Computed values

## hydroxylated (-111) surface of monoclinic HfO2 with 2.3 terminal OH/nm² and 2.3 bridging OH/nm², band of the O-H stretch of OH bonded to Hf (one mode per cell) at the reacting site before the step O-H* + SiH3(NSi2H6) → O-SiH3* + disilazane, lateral cell size 1.3 nm²
PBEsol results
remark: not checked against measurements
infrared intensity (per cell, field normal to the surface): 10 km/mol

## bare Cu(100), surface Cu atom (bonded to 8 Cu, and to O of the adsorbate; 0.1 Å above the adsorbate-free surface's top heavy atom; one of 4 alike) beside intact adsorbed O3, coverage 0.99 per nm²
PBEsol ΔSCF on r2SCAN+rVV10 geometries results
remark: at best metastable, as a reacted form is lower
core-level Cu 2p3/2 binding energy (from the Fermi level, calibrated to one measured line): 932.33 eV
core-level Cu 2p3/2 binding-energy shift (relative to the substrate's own line): -0.48 eV

## O vacancy with added NH near the interface of SiO2 on Si(001) (model 2), 0.2 angstroms inside the SiO2 (amorphous) from interface 1
HISS results
remark: one site in one model; not checked against measurements
binding energy (positive if bound) relative to a free NH radical (charge 0 before and after): 6.48 eV
binding energy (positive if bound) relative to a free NH radical (Fermi level at the VBM of Si): 6.48 eV
binding energy (positive if bound) relative to a free NH radical (Fermi level at mid-gap of Si): 6.48 eV
binding energy (positive if bound) relative to a free NH radical (Fermi level at the CBM of Si): 6.48 eV

## clean In0.5Ga0.5As(110), intact adsorbed MeOH, 0.69 nm⁻² coverage
r2SCAN on r2SCAN+rVV10 geometries results
remark: the alloy is an ordered stand-in
shift of the vacuum level by the adsorbate (relative to the adsorbate-free surface): -0.41 eV

## metathesis reaction In(C2H5)(CH3)2 + Zn(C2H5)2 → In(C2H5)2(CH3) + Zn(C2H5)(CH3) in the gas phase
ωB97M-V on a saddle from the learned potential OrbMol-v2 results
remark: not checked against measurements; DFT didn't confirm this saddle
transition-state electronic energy relative to the separated reactants (singlet path): -27.7 kJ/mol

## fluorinated (010)-oriented beta-phase Ga2O3, fluorine areal density 11.6×10¹⁴ cm⁻², ligand transfer F* + TiCl4 → Cl* + TiFCl3, which hands Cl to a top Ga atom (originally bonded to 3 F and 2 O; already with 2 Cl in place of as many F), lateral cell area of 1.37 nm²
r2SCAN+rVV10 results
remark: not checked against measurements; the surface is metastable, as it has a lower form
adsorption energy before reaction (negative if bound): -1.40 eV

## ZnTe (F-43m), Si on Zn's site, neutral, Si relaxed off the site, like an interstitial beside a vacancy
r2SCAN + T-matrix and Boltzmann transport results
remark: this method missed its lab check
threshold defect concentration (lowering the lattice thermal conductivity at 300 K by 10%): 1e+19 cm⁻³
threshold defect concentration (lowering the lattice thermal conductivity at 300 K by 50%): 1.4e+20 cm⁻³

## cubic Y2O3 (Ia-3), F on O's site next to Hf on Y's site, charge 0, on the Y site with 6 O at 2.25 to 2.33 Å, atom: O with 1 Hf at 2.07 Å and 3 Y at 2.33 to 2.40 Å, 2.1 Å from the defect
r2SCAN results
Bader charge of O (ground state): -1.45 e
change in the Bader charge of O (from the perfect crystal): 0.02 e

## face-centered cubic Au, vacancy-assisted diffusion of substitutional Mg on Au sites, path: the lowest for long-range travel
RPBE results
migration barrier: 0.46 eV

## α-cristobalite SiO2(101) surface with 4.9 single silanol groups per nm², Cl atom (in C2H6ClO3Si; bonded to Si) of the adsorbed product of the step O-SiMe2Cl* + O3 → O-SiMeCl(OOOMe)* (earlier: SiMe2Cl2 binds at O-H and loses Cl as HCl), 0.61 nm⁻² coverage
HSE06 ΔSCF on r2SCAN+rVV10 geometries results
remark: not checked against measurements; the product may have lower forms
core-level Cl 2p3/2 binding-energy shift (relative to Cl bonded to Si in gaseous SiMe2Cl2): -0.22 eV

## 2H-MoS2 (P63/mmc) with a substitutional Re_Mo density of 7.7×10²⁰ cm⁻³ (4.17% of the Mo sublattice), periodically doped bulk layered solid, neutral dopants, cell held at the pristine r2SCAN+rVV10 size and shape, no spin-orbit interaction
TASK on r2SCAN+rVV10 geometries results
remark: not checked against measurements
shift on doping of the lowest level into which the conduction band edge splits: -0.078 eV
spectral weight of the lowest level into which the conduction band edge splits: 52 %
shift on doping of the second-lowest level into which the conduction band edge splits: -0.013 eV
spectral weight of the second-lowest level into which the conduction band edge splits: 44 %

## tetragonal SrTiO3 (I4/mcm), Na on Sr's site next to Na on Sr's site, charge -1, spin 1/2, about C1 symmetry, nucleus: O with 2 Ti at 1.89 to 2.08 Å and 2 Sr at 2.63 to 2.73 Å, 2.65 Å from the atom with the most spin, mean of 2 alike
HSE06 results
remark: this charge is never the stable one; some of the distortion may be the host's own
principal ¹⁷O hyperfine value (smallest in size): 2.51 MHz
principal ¹⁷O hyperfine value (middle in size): 2.80 MHz
principal ¹⁷O hyperfine value (largest in size): -40.1 MHz
core-polarization part of the isotropic ¹⁷O hyperfine coupling: 12.4 MHz

## Ni substituting for one Si atom in the outermost layer of the Si/Ti-terminated C54-TiSi2(131) surface, lattice parameters a < b < c, Ni moves off the lattice site on relaxation
rev-vdW-DF2 results
height of Ni above the clean surface's top atoms: -0.89 Å
displacement of Ni from the lattice site: 1.15 Å
distance from Ni to the nearest Si: 2.17 Å
distance from Ni to the nearest Ti: 2.52 Å
Bader charge of Ni: -1.15 e
largest displacement of a host atom: 0.44 Å

## SiHCl2 adsorbed on Ru/Si-terminated CsCl-type RuSi(110) precovered with 12.3 O per nm², 0.97 nm² cell
rev-vdW-DF2 results
remark: the surface itself rearranges; the layer rearranges into a lower form than its reference; the search may have missed a lower arrangement of the layer; may include a further rebuilding of the surface
shortest bond from adsorbate Si to surface Ru: 2.44 Å
Cl-Si bond length within the adsorbate: 2.11 Å
Si-H bond length within the adsorbate: 1.49 Å

## monoclinic ZrO2 (P21/c, no. 14), vanadium atom occupying a Zr lattice site, charge -2, spin 3/2, about C1 symmetry, nucleus: O with 3 Zr at 2.11 to 2.21 Å and 1 V at 2.21 Å, 2.21 Å from the atom with the most spin
r2SCAN on HSE06 geometries results
remark: in a test radical the isotropic part was over 25% off the all-electron value
isotropic ¹⁷O hyperfine coupling a: 0.11 MHz
axial ¹⁷O hyperfine coupling b (A∥ = a + 2b): 0.31 MHz

## rutile SnO2 (P42/mnm), In on Sn's site next to interstitial H, charge +1, spin 1/2, about C1 symmetry, nucleus: Sn with 6 O at 2.04 to 2.09 Å, 4.91 Å from the atom with the most spin
HSE06 results
net spin on the atom (in its Voronoi cell): 0.000 electrons

## single Ca atom on S-deficient freestanding monolayer 1T-HfS2, with a closest pair of S atoms removed from the top and bottom surfaces
r2SCAN+rVV10 results
remark: this method missed its lab check
binding energy (at its deepest site, against the free atom, positive if bound): 3.33 eV
energy relative to the free atom (at the transition state for passing through): -1.16 eV
energy relative to bulk Ca (at its deepest site): -1.09 eV
energy relative to bulk Ca (at the transition state for passing through): 1.08 eV
energy relative to an adatom on the pristine sheet (at its deepest site): 0.35 eV
energy relative to an adatom on the pristine sheet (at the transition state for passing through): 2.52 eV

## amorphous In-Ga-Zn-O (In:Ga:Zn = 1:1:4), In atom (bonded to 5 O; 3.91 Å from the defect) at interstitial H (charge +1; as a hydroxyl; nearest metals Zn at 2.4 Å, Zn at 2.4 Å, Zn at 2.4 Å, Zn at 2.6 Å and In at 2.7 Å)
r2SCAN results
remark: such values missed their lab check, which had only other elements; a learned potential made the glass; includes a lasting rearrangement of the glass
quadrupole coupling C_Q of ¹¹⁵In: -182 MHz
field-gradient asymmetry η: 0.13

## Si(111), with one H on each top Si atom, one impact of a neutral 25 eV Ar atom, incident along the normal, aimed at a point 0.1 Å from the highest Si atom, on a line that passes 0.10 Å from H 1.5 Å above the top and 0.10 Å from Si at the top, slab at 0 K, depths below the host's highest atom, negative above it
r2SCAN molecular dynamics results
remark: one trajectory, not a mean
kinetic energy of the projectile (at 1.2 fs): 25.00 eV
kinetic energy of the projectile (at 7.1 fs): 24.88 eV
kinetic energy of the projectile (at 13 fs): 23.95 eV
kinetic energy of the projectile (at 19 fs): 19.79 eV
kinetic energy of the projectile (at 22.3 fs): 15.29 eV
kinetic energy of the projectile (at 26.4 fs): 11.39 eV

## NH3 adsorbed on Rh(111) already carrying 9.9 CO adsorbates per square nanometre, simulation cell of 1.01 nm² in the surface plane
rev-vdW-DF2 results
remark: this method missed its lab check on clean surfaces
adsorption energy (negative if bound): -1.53 eV
change in adsorption energy from the clean surface (positive if weaker): -0.40 eV

## 4H-SiC:S (P63mc, [S] = 3.0×10²¹ cm⁻³, 6.25% of Si sites), neutral dopant in a periodic supercell, quasi-cubic site with 4 C neighbors, undoped r2SCAN lattice parameters, C_s site symmetry, without SOC
LAK on r2SCAN geometries results
remark: not checked against measurements
theoretical mean energy of the impurity band in the gap (above the valence band edge): 1.55 eV
theoretical bottom of the impurity band in the gap (above the valence band edge): 0.58 eV
theoretical top of the impurity band in the gap (above the valence band edge): 2.02 eV
filling of the impurity band in the gap: 100 %
share on S of the impurity band in the gap: 27 %
share on S's neighbors of the impurity band in the gap: 44 %

## a Ga vacancy near the interface of pseudomorphic Al0.5Ga0.5N on GaN(0001), 3.5 Å into the Al0.5Ga0.5N from interface 2, the N face, (000-1), of GaN against Al0.5Ga0.5N, at a site bonded to 4 N, Fermi level at the VBM of GaN, against α-Ga
HISS results
remark: one site in one model; a broken-symmetry spin state; a hybrid's energy for a metal is a doubtful reference; not checked against measurements
formation energy (charge +1): 6.85 eV

## Ag (Fm-3m), in tension along [211], other stresses relaxed
RPBE results
true tensile stress (at 1% tensile strain): 0.62 GPa
true tensile stress (at 2.5% tensile strain): 1.52 GPa
true tensile stress (at 5% tensile strain): 2.85 GPa
true tensile stress (at 7.5% tensile strain): 3.86 GPa

## amorphous Ga-Zn mixed oxide with a molar Ga-to-Zn ratio of 2:1, Ga atom (bonded to 4 O; 3.98 Å from the defect) at interstitial H (charge +1; as a hydroxyl; nearest metals Zn at 2.3 Å, Ga at 2.4 Å, Zn at 2.8 Å, Ga at 3.0 Å and Ga at 3.1 Å)
LAK on r2SCAN geometries results
remark: such values missed their lab check; a learned potential made the glass
quadrupole coupling C_Q of ⁷¹Ga: 14.9 MHz

## amorphous In-Ga-Zn oxide (In:Ga:Zn = 2:1:1), Ga atom (with a share of the trapped electrons; neighbours O at 1.85, 1.90 and 1.90 Å; nearest metal Ga at 2.43 Å; 1.11 Å from the defect) at an O vacancy (charge 0; the missing O was bonded to 1 In and 2 Ga; nearest metals Ga at 1.1 Å, Ga at 1.7 Å, In at 2.6 Å, In at 3.0 Å and Zn at 3.3 Å)
r2SCAN ΔSCF results
remark: not checked against measurements; a learned potential made the glass
core-level Ga 2p binding-energy shift (relative to its element's mean in the defect-free film): -0.51 eV

## Ni(dmap)2 adsorbed on Ni/Si-terminated NiSi(111) precovered with 2.6 N(CH3)2 per nm², 1.54 nm² cell, dmap: 1-dimethylamino-2-propoxide
rev-vdW-DF2 results
remark: this method missed its lab check on clean surfaces; the layer rearranges into a higher form than its reference, and a lower one may exist
adsorption energy (negative if bound): -2.59 eV

## 4H-SiC, Mg_Si-Al_Si, 4H polytype, charge 0, spin 3/2, on the hexagonal site of Si and the quasi-cubic site of Si, about Cs symmetry, nucleus: Si with 4 C at 1.85 to 1.89 Å, 3.84 Å from the atom with the most spin, mean of 4 alike
HSE06 results
remark: the isotropic part lacks core polarization
isotropic ²⁹Si hyperfine coupling a: 9.53 MHz
axial ²⁹Si hyperfine coupling b (A∥ = a + 2b): -0.40 MHz

## reaction cyclo[CH2CH2CHCHCH]* → CpH* + H* on Mo/Si-terminated tetragonal MoSi2(110)
RPBE//rev-vdW-DF2 results
activation barrier from the adsorbed reactant: 0.50 eV

## transition state in the aqueous cleavage of the Ge-H bond of Ge(GeH3)3-H (a cluster model of germanium) by NH2O⁻, 3 further explicit waters, etchant at 1 mol/L, direct path with no adduct; at this point: Ge-O forms, Ge-H breaks and H transfer
ωB97M-V/SMD//B3LYP-D4 results
Ge-H Wiberg bond order (bond to the leaving group): 0.16
intrinsic atomic orbital charge on the central Ge: 0.37 e
intrinsic atomic orbital charge on the leaving H: -0.28 e
Ge-O Wiberg bond order (forming bond): 0.55

## SiH3Cl(ads) on (Co,Si)-terminated CoSi(100) with CH2CHCH2(ads) already present at 3.4 nm⁻², simulation cell of 1.17 nm² in the surface plane
rev-vdW-DF2 results
remark: this method missed its lab check on clean surfaces; the layer rearranges into a higher form than its reference, and a lower one may exist; it may split as it lands
adsorption energy (negative if bound): -0.94 eV
change in adsorption energy from the clean surface (positive if weaker): 0.62 eV

## amorphous In-Ga-Zn-O (In:Ga:Zn = 2:1:2), O atom (bonded to 1 Ga and 2 Zn; 3.04 Å from the defect) at an O vacancy with one H 2.2 Å away (charge -1; as H on metal; the missing O was bonded to 1 In and 3 Zn; the metals nearest to the vacant site are Zn at 1.5 Å, In at 1.9 Å, Zn at 2.4 Å, Zn at 2.5 Å and Zn at 3.7 Å)
r2SCAN results
remark: not checked against measurements; a learned potential made the glass; metals trap two of the electrons, and in HSE06 such forms are almost never as stable as charge +1; without the cell's charged background, about 0.2 eV higher per unit of positive charge; with the core hole its sign may differ
initial-state O 1s binding-energy shift (relative to its element's mean in the defect-free film): -0.02 eV
initial-state O 1s binding-energy shift (relative to the same atom without the defect): -0.07 eV

## clean (111) surface of nickel, C atom (in C2H5Zn; bonded to 2 H, C and Zn) of the adsorbed product of the step ZnEt2 → ZnEt* + Et*, 1.20 nm⁻² coverage
r2SCAN ΔSCF on r2SCAN+rVV10 geometries results
remark: not checked against measurements; the product may have lower forms
core-level C 1s binding-energy shift (relative to C bonded to 2 H, C and Zn in gaseous ZnEt2, after adding the adsorbate-free surface's work function): -1.39 eV
initial-state part of the C 1s shift (relative to C bonded to 2 H, C and Zn in gaseous ZnEt2, after adding the adsorbate-free surface's work function): 0.81 eV
final-state (screening) part of the C 1s shift (relative to C bonded to 2 H, C and Zn in gaseous ZnEt2, after adding the adsorbate-free surface's work function): -2.20 eV